Simulation summary

| Compound | Space group | Theory | Formation energy per atom [eV atom⁻¹] |
|---|---|---|---|
| Li2SmErSe4 | P2/m | r2SCAN | -1.95 |
| LiCa3P2H | No. 62 | r2SCAN | -1.17 |
| CsRb2VCl6 | No. 11 | r2SCAN+U+rVV10 | -1.96 |
| Ho4Sb3 | I-43d | r2SCAN+rVV10 | -1.17 |
| LaZnGe | No. 194 | r2SCAN | -0.80 |
| ErAu3 | No. 59 | r2SCAN | -0.79 |
| Sc2MoB6 | No. 191 | r2SCAN | -0.84 |
| C12H16FeN6O2S2 | No. 2 | r2SCAN+rVV10 | -0.17 |
| Tl2CoF6 | No. 12 | r2SCAN+U | -1.98 |
| CsTlGa2Cl8 | No. 148 | r2SCAN+rVV10 | -1.62 |
| Ba2ZnGa5 | No. 63 | r2SCAN | -0.45 |
| YNi3B2 | No. 191 | r2SCAN | -0.46 |
| LaMg9Ag3 | No. 12 | r2SCAN | -0.17 |
| PbGaBrCl2 | P21/m | r2SCAN+rVV10 | -1.01 |
| C16H15NO8 | No. 2 | r2SCAN+rVV10 | -0.45 |
| Rh5Ir3 | No. 123 | r2SCAN | -0.02 |
| Sr2Zn5Al3 | P-4m2 | r2SCAN | -0.25 |
| (NO2)TaF6 | No. 65 | r2SCAN+rVV10 | -2.38 |
| Na2Ni(SeO3)2 | No. 147 | r2SCAN+U | -1.33 |
| Pd2Zn4GaAl | No. 187 | r2SCAN | -0.38 |
| UNpIr6 | No. 123 | r2SCAN | -0.62 |
| Rb3AlBi2 | No. 72 | r2SCAN+rVV10 | -0.45 |
| AgSb2TeSe3 | No. 166 | r2SCAN+rVV10 | -0.15 |
| Ca2RhIrGe2 | No. 72 | r2SCAN | -0.78 |
| C12H8FeN10 | C2/m | r2SCAN+rVV10 | 0.16 |
| Sc5O5N | No. 12 | r2SCAN | -3.30 |
| V6AuGa | No. 200 | r2SCAN | -0.18 |
| Sr2PtZn2 | No. 12 | r2SCAN | -0.55 |
| CsCeSnSe3 | No. 11 | r2SCAN+rVV10 | -1.49 |
| KAuI2Br | No. 139 | r2SCAN+rVV10 | -0.76 |
| NiInGa | No. 216 | r2SCAN | -0.20 |
| Sc2Cu5Zn12 | No. 166 | r2SCAN | -0.22 |